First-principles data

the step in which adsorbed RuCl₂(CO)₃ and adsorbed B react to give adsorbed RuCl(CO)₃ and adsorbed BCl on Ru(0001) was studied in rev-vdW-DF2 (remark: this method puts whole depositions too far uphill), where its ΔE<sub>r</sub> (each adsorbed species calculated separately) equals -0.54 eV.
Within RPBE//r²SCAN+rVV10, the reaction O-Si(OEt)3* → O-Si(OH)(OEt)2* + CH2=CH2 (alkene elimination; following O-H* + Si(OEt)4 → O-Si(OEt)3* + EtOH; the grafted Si is bonded to one O of the surface) on α-cristobalite SiO<sub>2</sub>(101) with 4.9 single Si-OH groups per nm² (lateral cell area of 1.63 nm²) (remark: not checked against measurements) is found to have a reaction energy with products at infinite separation of 0.33 eV, a ΔE<sub>rxn</sub> (separated products, best site found) of 0.33 eV, a reaction energy to the adsorbed products, before desorption of 0.41 eV and a product desorption energy of -0.08 eV.
the H-transfer step from adsorbed CH<sub>3</sub>CH<sub>2</sub>CH<sub>3</sub> to the Mo(110) surface, CH<sub>3</sub>CH<sub>2</sub>CH<sub>3</sub>* → CH<sub>3</sub>CH<sub>2</sub>CH<sub>2</sub>* + H* was studied in r²SCAN+rVV10//rev-vdW-DF2 (remark: not checked against measurements), where its ΔE<sub>r</sub> (each adsorbed species calculated separately) equals -0.92 eV.
N<sub>2</sub>(a) → 2 N(a) over Rh(111) predosed with N to 6.0 atoms/nm² (lateral cell area: 1.01 nm²) was studied in optB88-vdW//rev-vdW-DF2 (remark: not checked against measurements; the layer rearranges into a lower form than its reference; the layer has a lower arrangement that the search missed), where its ΔE<sub>r</sub> (each adsorbed species calculated separately) equals 1.33 eV.
the N-transfer step from adsorbed CCN to the Ir(111) surface, CCN* → C2* + N* was studied in r²SCAN+rVV10//rev-vdW-DF2 (remark: not checked against measurements), where its ΔE<sub>r</sub> (each adsorbed species calculated separately) equals 0.36 eV.